Simulation summary

Task: estimate the HSE06+D3(BJ)//r2SCAN+rVV10 result for Co6 cluster adsorbed on clean GaN(10$\bar{1}$0) (putative global minimum, unreacted with the surface) (remark: the same calculation in r2SCAN+rVV10 missed its lab check).
Answer: binding energy per atom against free atoms (positive if bound) 2.81 eV and energy to split into adsorbed clusters of 4 and 2 atoms 1.22 eV

Q: What does HSE06+D3(BJ)//r2SCAN+rVV10 give for a 2-atom Sn cluster adsorbed on H-passivated Si(100)-2×1, one H bonded to every dimer atom (putative global minimum, unreacted with the surface) (remark: the same calculation in r2SCAN+rVV10 missed its lab check; rests on an intact structure that is metastable against reacting with the surface; the flat form isn't level)?
A: The binding energy per atom against free atoms (positive if bound) is 2.03 eV.

Q: What does PBEsol give for Nb_4/hydroxylated α-Al$_2$O$_3$(0001) with 15.3 μ-OH per nm² (putative global minimum, unreacted with the surface) (remark: the same calculation in r2SCAN+rVV10 missed its lab check; rests on an intact structure that is metastable against reacting with the surface; the program warned about an electronic state)?
A: The binding energy per atom against free atoms (positive if bound) is 4.58 eV.

Q: What does PBEsol give for Sn3/4H-SiC(0001):H (one H on each top-layer Si) (putative global minimum, unreacted with the surface) (remark: the same calculation in r2SCAN+rVV10 missed its lab check; the program warned about an electronic state)?
A: The binding energy per atom against free atoms (positive if bound) is 2.09 eV.

Q: What does PBEsol give for Nb_6 on NH-terminated TiN(111), NH filling every site of the next N layer (putative global minimum, unreacted with the surface) (remark: the same calculation in r2SCAN+rVV10 missed its lab check; a larger cell may hold a lower, longer shape; rests on an intact structure that is metastable against reacting with the surface; the program warned about an electronic state; a cluster reacted with the surface in this method; an idealized termination; the flat form isn't level)?
A: The binding energy per atom against free atoms (positive if bound) is 5.94 eV.